2H-WSe2 in P63/mmc, Nb on W's site next to P on Se's site, 2H polytype, at the measured lattice, charge 0, Cs symmetry
functional: DFT (r2SCAN)
average P–W bond length over 2 bonds to the defect P: 2.372 Å
total spin moment m_spin: 0 Bohr magnetons